compound & system & functional & remark & initial-state O 1s binding-energy shift (relative to its element's mean in the defect-free film) [eV] & initial-state O 1s binding-energy shift (relative to the same atom without the defect) [eV] \\
\hline
glassy InGaZnO4 & O atom (bonded to 1 In, 1 Ga and 2 Zn; 2.68 Å from the defect) at interstitial H (charge +1; as a hydroxyl; nearest metals Ga at 2.3 Å, Zn at 2.6 Å, In at 2.8 Å, In at 2.9 Å and In at 3.0 Å) & DFT (r2SCAN) & not checked against measurements; a learned potential made the glass; includes a lasting rearrangement of the glass; without the cell's charged background, about 0.2 eV higher per unit of positive charge; with the core hole its sign may differ & -0.39 & -0.15 \\